First-principles data

[r2SCAN+rVV10] ScTeBr (Pmmn): largest principal effective mass of holes = 30.23 m_0, splitting between the top two valence bands at the VBM = 0.84 eV, minimum CB to CB+1 separation ΔE_min around the CBM = 0.00 eV, minimum VB1–VB2 splitting over states near the VBM = 0.67 eV, in-plane m*h,min = 0.19 m_0, maximum-to-minimum intralayer mh* ratio = 2.3
[r²SCAN] NaCdF3 (Pnma) (remark: without LO-TO splitting): ω_max(Γ) = 457 cm^-1